monoclinic ZrO2 [P21/c], Si on Zr's site next to Si on Zr's site, charge -1, spin 1/2, about C1 symmetry, nucleus: Si with 4 O at 1.64 to 1.67 Å, part of the defect, 5.87 Å from the atom with the most spin
functional: HSE06
remark: this charge is never the stable one; the isotropic part lacks core polarization
isotropic HFCC of ²⁹Si: 0.03 MHz
²⁹Si dipolar hyperfine coupling T (A∥ = a_iso + 2T): -0.05 MHz

amorphous Ga-Zn oxide (Ga:Zn = 2:1), Ga atom (bonded to 4 O; 3.64 Å from the defect) at an O vacancy holding two H (charge 0; as two H on metals; the missing O was bonded to 3 Ga; nearest metals Ga at 1.8 Å, Ga at 2.1 Å, Ga at 2.2 Å, Zn at 3.4 Å and Ga at 3.5 Å)
functional: LAK on r²SCAN geometries
remark: such values missed their lab check; a learned potential made the glass; the sign means little, as η is near 1
C_Q (e²qQ/h) of ⁷¹Ga: 20.2 MHz

NbSi2 [P6222], dissolved Sn, rich limits set by the pure elements or spontaneous vacancies, ignoring other compounds
functional: r2SCAN
remark: this method missed its lab check
equilibrium activation energy for diffusion by the Si vacancy mechanism, relative to its most stable site (Nb-rich limit): 2.23 eV
equilibrium activation energy for diffusion by the Si vacancy mechanism, relative to its most stable site (Si-rich limit): 3.03 eV

copper substituting for gallium together with added hydrogen near the amorphous SiO2/amorphous InGaZnO4 interface, 2.8 Å into the amorphous InGaZnO4 from interface 1
functional: HISS
remark: one site in one model; involves a charge at which the stack's own anions bond to each other; not checked against measurements
(+2/0) charge transition level above the VBM of amorphous InGaZnO4: 1.36 eV

bare tetragonal SrTiO3(001), TiO2-ended, ordered monolayer of the phosphonic acid C10H6F17O3P (R-PO(OH)2 → RPO3H* + H*, R = 1H,1H,2H,2H-perfluorodecyl, H* on a surface anion), 1.65 molecules per nm², 1 per cell
functional: rev-vdW-DF2
n(gauche) for the tail bonds: 0 per cell
avg. no. of bonds to substrate: 2 per molecule
mean d(O_mol–Ti_surf): 2.04 Å

one Re atom on free-standing monolayer h-BN with a Stone-Wales defect
functional: HSE06+rVV10 on r²SCAN+rVV10 geometries
remark: the same calculation in r2SCAN+rVV10 missed its lab check; a site away from the opening is lower
binding strength at the deepest site, measured from the isolated atom (positive if bound): 2.35 eV
energy relative to an adatom on the pristine sheet at its deepest site: -2.14 eV

substitutional H on an O site in amorphous indium hafnium oxide (In/Hf = 5/1)
functional: HSE06
remark: a learned potential made the glass; not checked against measurements; in r2SCAN it would probably ionise first at some sites
site-to-site spread (SD) of the lowest single-jump barrier, metal-site H to OH, q = +1: 0.33 eV
std. dev. of the lowest single-hop energy barrier over sites, H migration among metal sites, charge state +1: 0.43 eV

zinc-blende ZnS [F-43m], La on Zn's site
functional: r2SCAN
Q_Bader(La), q = +1: 1.88 e

carbon substituting for oxygen together with added hydrogen near the amorphous Al2O3/amorphous InGa3Zn2O8 interface, 1.0 Å into the amorphous InGa3Zn2O8 from interface 1
functional: HSE06
remark: one site in one model; one charge is only metastable; the glass itself may hold the carrier; the passivant doesn't stay bonded at the defect; includes a wider rearrangement of the stack; an unsure charge correction; its depth differs with its charge; this method missed its lab check
(+7/-1) charge transition level above the VBM of amorphous InGa3Zn2O8: 2.89 eV

In-Ga-Zn oxide (amorphous, 1:1:2 metal atomic ratio), O atom (bonded to 2 In and 1 Ga at 1.86 to 2.09 Å), defect-free, quenched sample 8
functional: HSE06 on r²SCAN geometries
remark: such values missed their lab check; a learned potential made the glass
NQCC C_Q for ¹⁷O: 5.78 MHz

gas-phase dissociative electron attachment e⁻ + RhCp(vtms)(CO) → RhCp(CO)⁻ + SiMe3(vinyl), vtms: vinyltrimethylsilane
functional: r²SCAN-D4//ωB97X-D3(BJ)
remark: not checked against measurements
0 K thermochemical limit for the reaction: 0.58 eV

densified amorphous SiO2, reaction Si-O + HCl → Si-Cl + H-O of one molecule with one Si-O bond, at one 1.62 Å bond picked as typical, with the attacked Si bonded to 4 O, and the leaving O to 2 Si at an angle of 139° to the bond
functional: r²SCAN+rVV10
remark: not checked against measurements; the glass is a bond-switching model
E(pre-reaction complex) − E(empty glass) − E(free molecule): 0.71 eV

hexagonal lanthanum oxide, La-site Sc, charge -1, spin 1/2, about Cs symmetry, nucleus: La with 7 O at 2.34 to 2.84 Å, with the most spin
functional: HSE06
remark: hardly checked against measurements for such a metal; the cell is far too small for this state; the orbital term is left out, and may be large; the isotropic part lacks core polarization
A_iso(¹³⁹La): 9.96 MHz
anisotropic HF constant b of ¹³⁹La (defined by A∥ = a + 2b): 4.73 MHz

monoclinic gallium oxide, O-site S paired with Ga-site Be, charge 0, spin 1/2, on the Ga site with 4 O at a mean 1.84 Å and the O site with 3 Ga at a mean 1.91 Å, about Cs symmetry, nucleus: Be with 3 O at 1.61 to 1.62 Å and 1 S at 2.17 Å, part of the defect, 2.17 Å from the atom with the most spin
functional: DD-PBE0 on HSE06 geometries
remark: this charge is never the stable one
isotropic hyperfine coupling constant for ⁹Be: 1.69 MHz
axial hyperfine constant (A∥ − a_iso)/2 of the ⁹Be nucleus: -0.65 MHz
⁹Be nuclear quadrupolar coupling constant C_Q: 1.42 MHz
spin density integrated over the atom's Voronoi cell: 0.006 electrons

ordered Hf0.5Zr0.5O2 [Pc], Hf-site Sc, polar orthorhombic phase, Hf and Zr in alternate (001) planes, charge +1, spin 1, about C1 symmetry, nucleus: O with 1 Sc at 2.15 Å, 1 Hf at 2.25 Å and 1 Zr at 2.27 Å, with the most spin, mean of 2 alike
functional: r²SCAN on HSE06 geometries
remark: a lower, rearranged state exists; in a test radical the isotropic part was over 25% off the all-electron value
Fermi contact hyperfine coupling a_iso of ¹⁷O: -43.4 MHz
¹⁷O dipolar hyperfine coupling T (A∥ = a_iso + 2T): -53.8 MHz

niobium at the [1-10] tilt Σ11 (113) symmetric coincidence-site-lattice grain boundary in FCC Ir, one solute atom per 0.86 nm²
functional: PBEsol
remark: the same calculation in r2SCAN missed its lab check
E_seg,min (from a bulk Ir substitutional site, negative if bound): -0.12 eV

otherwise H-covered Si0.25Ge0.75(001)-2×1, band of the symmetric Si-B stretch of BH2 bonded to two Si (one mode per cell) at the reacting site after the step B2H6(g) → BH3* + BH3(g) (at the two atoms of one dimer (bare Si and bare Si)), 2.5 nm² cell
functional: PBEsol
remark: not checked against measurements; the product may have lower forms
infrared intensity I_⊥ (per cell, field perpendicular to the surface plane): 0.9 km/mol

adsorbed MoO2Br2 on Si-terminated Mo3Si(110) carrying 7.4 pre-adsorbed Cl per nm², 1.35 nm² cell
functional: optB88-vdW//rev-vdW-DF2
remark: the same calculation in rev-vdW-DF2 missed its lab check on clean surfaces; the layer rearranges into a higher form than its reference, and a lower one may exist; it may split as it lands; it binds differently on the clean surface
adsorption energy relative to that on the clean surface (positive = destabilized): 1.88 eV

Sn on Zn's site with added H near the interface of amorphous Al2O3 on ZnO(11-20), 2.3 Å into the ZnO from interface 1
functional: r2SCAN
remark: one site in one model; not checked against measurements
binding energy of H relative to a free H atom (positive if bound), charge state +2 before and after binding: 1.38 eV
energy gain upon attaching an isolated hydrogen atom with the electron chemical potential at the VBM of ZnO: 3.17 eV
binding energy relative to an isolated H atom with the Fermi level at midgap of ZnO (positive = bound): 2.55 eV
H binding energy E_b (free-atom reference, positive if bound, E_F at the ZnO CBM): 1.93 eV

bare rutile TiO2(110), surface Ti atom (bonded to 5 O, and to N of the adsorbate; 1.0 Å below the adsorbate-free surface's top heavy atom) beside the adsorbed product of the step NH3 → NH2* + H* (NH3 dissociates at a bond to H), coverage 0.87 per nm²
functional: r²SCAN ΔSCF on r²SCAN+rVV10 geometries
remark: the product may have lower forms; less sure, as electrons probably drifted into a level that the hole pulls down; less sure for a transition metal in a compound
Ti 2p3/2 core-level shift with respect to the substrate line: 0.08 eV
final-state (screening) contribution to the Ti 2p3/2 binding energy shift from the substrate line: 0.16 eV

N on Si's site with added H near the interface of nitrided SiO2 on 4H-SiC(11-20), 2.3 Å into the 4H-SiC from interface 1
functional: HSE06
remark: one site in one model; includes a wider rearrangement of the stack; the passivant doesn't stay bonded at the defect; not checked against measurements
binding energy of H relative to a free H atom (positive if bound), charge state 0 before and after binding: 3.26 eV
binding energy with respect to free atomic hydrogen for a mid-gap Fermi level in 4H-SiC (positive means favourable): 3.03 eV
binding energy with respect to free atomic hydrogen for a Fermi level at the 4H-SiC conduction-band edge (positive means favourable): 3.26 eV

BP (space group F-43m) doped with Ge to 1.3×10²¹ cm⁻³ (3.12% substitution of P), periodic array of neutral dopants, at the undoped r2SCAN lattice
functional: r2SCAN
remark: not checked against measurements
average relative change in lattice parameter for an unconstrained cell: 0.158 %
linear lattice strain per unit dopant concentration: 1.18 Å3
calculated strain-only band gap change ΔE_g on doping: 0.007 eV

bare wurtzite ZnO(10-10), ordered monolayer of the carboxylic acid C12H22O2 (R-COOH → RCOO* + H*, R = undec-10-enyl, H* on a surface anion), 2.98 molecules per nm², 1 per cell
functional: BEEF-vdW on rev-vdW-DF2 geometries
remark: not checked against measurements
reaction energy per molecule relative to the uncoated surface and gas-phase molecules (negative = favorable): -2.84 eV

formation of RuH(PF3)4 and HCl from RuH2(PF3)4 and a free Cl atom via gas-phase abstraction
functional: ωB97M-V//ωB97X-D3(BJ)
remark: this method missed its lab check on transition metals' reaction enthalpies
heat of reaction ΔH at 298 K: -106.0 kJ/mol
free enthalpy of reaction Δ_rG at 100 °C and 1 bar: -115.7 kJ/mol
free enthalpy of reaction Δ_rG at 200 °C and 1 bar: -118.3 kJ/mol
free enthalpy of reaction Δ_rG at 300 °C and 1 bar: -120.7 kJ/mol
free enthalpy of reaction Δ_rG at 400 °C and 1 bar: -123.1 kJ/mol

MgZn3Se4 [P-43m], Al on Zn's site, an ordered alloy, with the pure elements as reservoirs
functional: HSE06
remark: not checked against measurements
energy of defect formation with the Fermi level at the gap centre: -0.45 eV
favoured charge state with the Fermi energy at the middle of the band gap: 1 e
defect formation energy at the valence band maximum (q = +1): -1.76 eV

bilayer of BiTeI (I-Bi-Te from the bottom) on BiTeI (Te-Bi-I from the bottom) sliding from AbC AcB to AbC BaC stacking, sites lettered from the bottom, anions in capitals
functional: r²SCAN+rVV10
remark: not checked against measurements
lattice constant (fixed at the monolayer value): 4.352 Å
magnitude of the electrostatic potential step across a lone BiTeI layer on this lattice: 0.380 V
change in the electrostatic potential rise from the vacuum below to the vacuum above: -4.9 mV
switchable vertical polarization in 2D (half the absolute difference in areal dipole density between the two states): 0.021 pC/m
binding energy between the layers: 12.56 meV Å⁻²
sliding energy barrier: 16.54 meV per unit cell

NiSi (nickel monosilicide) [Pnma], As-F complex (substitutional As and off-center substitutional F on two Si sites), MnP type structure, 96-site supercell, 3.22 Å apart, on lattice sites 3.80 Å apart, sharing 2 host neighbours, F beside 3 Ni
functional: r2SCAN
remark: not checked against measurements; may include binding to the vacancy beside F; the interaction reaches far, so further shells and periodic images may matter
E_bind (> 0 attractive, < 0 repulsive): 0.167 eV

hydroxylated monoclinic HfO2(-111), with 2.3 terminal OH and 2.3 bridging OH per nm², Cl atom (in Cl3Ge; bonded to Ge) of reacted GeCl4 (split into Cl3Ge (on Hf and O) and Cl (on Hf)), coverage 0.76 per nm²
functional: r²SCAN ΔSCF on r²SCAN+rVV10 geometries
remark: not checked against measurements; other products may be lower
ΔBE(Cl 2p3/2) vs. Cl bonded to Ge in GeCl4(g): -2.86 eV
initial-state component of the Cl 2p3/2 binding energy shift with respect to Cl bound to Ge in gaseous GeCl4: -1.61 eV
core-hole screening part of the Cl 2p3/2 CLS relative to Cl bonded to Ge in an isolated GeCl4 molecule: -1.25 eV

ZrSiO4 [I41/amd], F on O's site next to a vacancy of O, charge 0, spin 1/2, about Cs symmetry, nucleus: O with 1 Si at 1.68 Å and 2 Zr at 2.13 to 2.27 Å, 1.68 Å from the atom with the most spin, mean of 2 alike
functional: r²SCAN on HSE06 geometries
remark: this charge is never the stable one; in a test radical the isotropic part was over 25% off the all-electron value
Fermi contact hyperfine coupling a_iso of ¹⁷O: -4.92 MHz
¹⁷O dipolar hyperfine coupling T (A∥ = a_iso + 2T): -2.46 MHz

the reaction CH3CH2OH* + F* → CH3CH2O* + HF* on Rh(111) precovered with 9.9 F per nm², 1.01 nm² cell
functional: RPBE//rev-vdW-DF2
remark: not checked against measurements; an adsorbed state may be short-lived
energy of reaction with all species adsorbed separately: -0.23 eV

hydrogen-passivated Si0.5Ge0.5(100)-2×1 surface (one H on each dimer atom), In atom (in C2H6In; bonded to 2 C, and to Si of the surface) of the adsorbed product of the step Si-H* + InMe3 → Si-InMe2* + CH4, coverage 0.82 per nm²
functional: PBEsol ΔSCF on r²SCAN+rVV10 geometries
remark: not checked against measurements; one random arrangement of the alloy; the product may have lower forms
In 3d5/2 chemical shift with respect to In bonded to 3 C in trimethylindium (TMI) vapor: -1.42 eV

V_OH defect (one H inside an O vacancy) in a-Al-Sn-Zn-O with Al:Sn:Zn = 1:2:4, mean over sites
functional: HSE06 + transition-state theory with r²SCAN prefactors
remark: a learned potential made the glass; not checked against measurements
log10(k/s⁻¹) of the lowest-barrier metal-to-metal H hop at 100 °C, q = +1: -9.0
log10(k/s⁻¹) of the lowest-barrier metal-to-metal H hop at 250 °C, q = +1: -2.7
log10(k/s⁻¹) of the lowest-barrier metal-to-metal H hop at 400 °C, q = +1: 0.8